DFT results

Formula & Space group & Theory & Result \\
\hline
perovskite holmium scandate & - & r²SCAN & electron effective mass m* 2.90 m_0 \\
Bi$_{2}$CuInSe$_{5}$ & Cmc2$_{1}$ & r2SCAN+rVV10 & hole eff. mass (a direction) 0.28 m_0; m$_{h}$* (∥ c) 1.3 m_0 \\